Calculated properties

Task: estimate the RPBE//rev-vdW-DF2 result for Mo(C6H6)(CO)3 adsorbed on Mo(110) precovered with 11.4 H per nm² (1.75 nm² cell) (remark: the same calculation in rev-vdW-DF2 missed its lab check on clean surfaces).
Answer: adsorption energy ΔE$_{ads}$ (exothermic negative) -1.75 eV

Task: estimate the r2SCAN+rVV10 result for TaCl$_{5}$ adsorbed on hydroxylated monoclinic HfO$_{2}$(001) with 7.6 × 10¹⁴ bridging OH per cm² (non-dissociative adsorption, θ = 0.95 nm⁻²) (remark: not checked against measurements).
Answer: adsorbate binding energy E$_{b}$ (more negative = stronger binding) -2.29 eV

Q: What does optB88-vdW//rev-vdW-DF2 give for NH3 adsorbed on Rh(100) (remark: the same calculation in rev-vdW-DF2 missed its lab check)?
A: The adsorption energy ΔE$_{ads}$ (exothermic negative) is -1.16 eV.

Task: estimate the ωB97M-V//r2SCAN+rVV10 result for SiH2(NMe2)2 adsorbed on Si(111), with one H on each top Si atom (non-dissociative adsorption, θ = 0.87 nm⁻²) (remark: not checked against measurements).
Answer: adsorbate binding energy E$_{b}$ (more negative = stronger binding) -0.50 eV

Task: estimate the r2SCAN+rVV10//rev-vdW-DF2 result for adsorbed CoH(PF$_{3}$)$_{4}$ on CoSi(100) (mixed Co/Si termination, 14.1 Si/nm² preadsorbed) (in-plane cell area 1.56 nm²) (remark: the same calculation in rev-vdW-DF2 missed its lab check on clean surfaces; the slab's lower magnetic state isn't used).
Answer: adsorption energy ΔE$_{ads}$ (exothermic negative) -0.69 eV and weakening of adsorption relative to the clean surface (positive if weaker) 0.15 eV

Task: estimate the RPBE//rev-vdW-DF2 result for chd adsorbed on Ru(0001) precovered with 1.3 PhEt per nm² (1.59 nm² cell, PhEt: ethylbenzene, chd: 1,3-cyclohexadiene) (remark: the same calculation in rev-vdW-DF2 missed its lab check on clean surfaces).
Answer: adsorption energy ΔE$_{ads}$ (exothermic negative) 0.10 eV

Task: estimate the rev-vdW-DF2 result for NbCl$_{5}$ on the N(CH$_{3}$)$_{2}$-modified NbSi$_{2}$(10-12) slab (silicon termination, initial N(CH$_{3}$)$_{2}$ surface density 3.3 per nm²) (in-plane cell area 1.53 nm²) (remark: this method missed its lab check on clean surfaces; the layer rearranges into a higher form than its reference, and a lower one may exist; the search may have missed a lower arrangement of the layer).
Answer: adsorption energy ΔE$_{ads}$ (exothermic negative) -1.55 eV

Task: estimate the RPBE//rev-vdW-DF2 result for SiH$_{4}$ adsorbed on the Si-terminated TaSi$_{2}$(10-12) surface pre-covered by 9.2 Cl nm⁻² (in-plane cell area 1.53 nm²) (remark: the same calculation in rev-vdW-DF2 missed its lab check on clean surfaces; the surface itself rearranges; an adsorbed state may be short-lived; the layer has a lower arrangement that the search missed; may include a further rebuilding of the surface; the layer is metastable).
Answer: adsorption energy ΔE$_{ads}$ (exothermic negative) 0.10 eV